Computed values

| Formula | Symmetry | Method | Result |
|---|---|---|---|
| SrCoPuO5 | C2/c | r²SCAN+U | m_h* along b 8.5 mₑ; effective mass of holes at 4° to the a-axis 12 mₑ; hole eff. mass (4° from ab-plane normal) 33 mₑ |
| BaIrMgO6 | P312 | r²SCAN | V/N 15 Å³ per atom |
| CuInNpSe3 | Cmcm | r²SCAN+rVV10 | V/N 25 Å³ per atom |
| Mg2Rh3Si | Cmmm | r²SCAN | density of states at the Fermi energy 0.21 per eV per atom |
| Al2Pr5Ru3 | I213 | r²SCAN | shear modulus G 31.0 GPa; tensile modulus 82.1 GPa; Poisson's ratio (μ) 0.32; mass density 7.23 g/cc; hydrostatic bulk modulus 77.2 GPa; universal elastic anisotropy (A_U) 0.05 |
| AgCu2GaSe4 | Pmn21 | r²SCAN | V/N 22 Å³ per atom |
| AuNiTa | Imm2 | r²SCAN | d_NN(Ta–Ni) 2.67 Å; d_NN(Ta–Au) 2.68 Å |
| BaCu2Bi2 | P4/nmm | r²SCAN+rVV10 | resistivity × MFP, worst axis 62.9 ×10⁻¹⁶ Ω m² |